Computed values

We ran r²SCAN+rVV10 on monoclinic Ge₂O₇SrZr in P2₁/c, No. 14 and found that its volume is 14.1 Å³ per atom.
When BiSc3S6 in P21/m is calculated with r2SCAN, the high-frequency dielectric constant ε∞ (r2SCAN) is 9.18.
We ran r2SCAN on triclinic Cu₃Nb₂O₈ in P1̄, No. 2 and found that its volumetric mass density is 5.60 g cm⁻³, its formation energy with respect to competing phases is 29 meV/atom and its crystal binding energy relative to isolated atoms is 5.50 eV atom⁻¹.
When rhombohedral InO₆SbZn₂ in R3, No. 146 is calculated with G0W0 from r²SCAN, the quasi-particle gap from single-shot GW is 3.60 eV.
When monoclinic N₆Sc₅Ti in C2/m, No. 12 (element: N, hole: whole) is calculated with r²SCAN, with a whole hole, the first-inflection energy of the nitrogen K absorption edge with a full 1s core hole is 396.5 eV, the photon energy of the first N K-edge NEXAFS peak (FCH) is 399.3 eV, the absorption cross-section at the first N K-edge peak with a full core hole is 1.413 Mb and the photon energy of the most intense N 1s NEXAFS resonance with a full core hole is 399.3 eV.
We ran r2SCAN on the (110) surface of HfPt8 in I4/mmm and found that its surface energy σ is 1.89 J/m2.
When a (1 1 0)-oriented surface of orthorhombic C₅Y₄ in Pbam, No. 55 is calculated with RPBE (remark: on (110), nearest to Y), the DFT-RPBE H₂ dissociation barrier starting from the gas-phase molecule is 0.15 eV.
We ran the study of doping limits (r²SCAN+rVV10, against HSE06's band edges) on orthorhombic Al₂N₄Sr₃ in Pnna, No. 52 and found that its p-type doping limit relative to the valence band maximum is 0.42 eV and its n-type doping limit below the conduction band minimum is -0.08 eV.
We ran HSE06 on triclinic Al₃B₈Ga₃O₂₄Y₂ in P1, No. 1 and found that its calculated band gap is 7.13 eV.
We ran r2SCAN on AgCo7Ge8Te8 in P1 (remark: the magnetic order is undecided) and found that its highest magnetic moment on any atom is 0.28 μ_B, its magnetization is 0.01 T, its magnitude of the spin polarisation P at the Fermi energy is 15 % and its ferromagnetic stabilization energy relative to the lowest competing magnetic order is 0.0 meV per magnetic atom.
We ran r²SCAN+rVV10 on CuIn3Sb2Te2 in Cmm2 and found that its magnetization M is 0.00 μ_B/atom.
We ran r²SCAN+rVV10 on Sc2Co in I4/mcm and found that its magnetization M is 0.00 μ_B/atom.
When Ta4MoC4 in P3m1 is calculated with r2SCAN, the B0 is 310 GPa.
When monoclinic Au₃HfTe₄ in C2/m, No. 12 is calculated with r2SCAN, the magnetization M is 0.00 μ_B/atom.
When tetragonal O₅SiSr₃ in I4/mcm, No. 140 is calculated with r2SCAN, the magnetization M is 0.00 μ_B/atom.
When the (010) surface of TiAlSi in Cmcm is calculated with RPBE, the N adsorption energy (RPBE) is -0.40 eV.
When olivine LiMnO₄P is calculated with r²SCAN+U, the B0 is 92 GPa.
When a (1 0 1)-oriented surface of monoclinic Ge₂O₄₈PtSi₂₁ in C2, No. 5 is calculated with r2SCAN (remark: may be polar), the surface energy σ is 1.33 J/m2.
We ran r2SCAN on hexagonal Ag₃Au₃In in P6₃/m, No. 176 and found that its formation energy from the elements is -0.12 eV atom⁻¹.
We ran r2SCAN on tetragonal NbPt₈ in I4/mmm, No. 139 and found that its modulus of rigidity is 88 GPa and its Young's modulus (Y) is 239 GPa.
We ran DD-r²SCANH on Ca11Al14O32 in C2 and found that its calculated band gap is 6.98 eV.
When a (2 2 3̄)-oriented surface of monoclinic AsBeGeP in Cc, No. 9 is calculated with r²SCAN+rVV10, the surface energy σ is 1.21 J/m2.
When tetragonal GaN₄PZn₂ in I4̄, No. 82 is calculated with r²SCAN+rVV10, the magnetization M is 0.00 μ_B/atom.
When monoclinic Hf₂S₃Se₃ in Pm, No. 6 is calculated with G0W0 from r²SCAN (with r²SCAN's spin-orbit coupling added), the calculated min. direct gap (G0W0, incl. SOC) is 1.71 eV and the lowest direct bandgap relative to the fundamental bandgap (one-shot GW with spin-orbit interaction) is 0.35 eV.